First-principles data

Hf2TaGe6 (C222), (001) surface, 6.9 Å film | HSE03 | work function: 4.05 eV
tetragonal Sr8AuAs5 (I-4), substitutional barium impurity at the strontium site (Ba_Sr) (site 2 of 2), 1 in 16 | optB88-vdW | theoretical widest gap near the Fermi level: 0.914 eV | theoretical gap between filled and empty levels: 0.914 eV
La4CuO7 (C2/m), Hf substituting for La (8-fold site), 1 in 12 | r2SCAN+SOC (remark: doubtful: it includes the strain energy of another functional's geometry) | substitution energy: 0.13 eV
trigonal Ti3ZnCN (P-3m1), neutral boron in an interstitial position (B_i), 48-atom cell | PBEsol | density of states within about 0.4 eV of the Fermi level: 0.447 states/eV per atom
hexagonal Mg3Ir2RhSn3 (P-62m), neutral iridium monovacancy (V_Ir), 27-atom cell | HSE06 | density of states within about 0.4 eV of the Fermi level: 0.358 states/eV per atom
orthorhombic CsAu2As (Cmcm) | TPSS | volume: 34.9 Å³ per atom
orthorhombic Mo12PtGe3 (Pmmm), neutral molybdenum monovacancy (V_Mo) (site 3 of 5), 32-atom cell | r²SCAN | density of states within about 0.4 eV of the Fermi level: 0.636 states/eV per atom
alpha-TeO2 (P41212), Au substituting for Te, 1 in 8 | optB88-vdW (remark: doubtful: it includes the strain energy of another functional's geometry) | substitution energy: 4.08 eV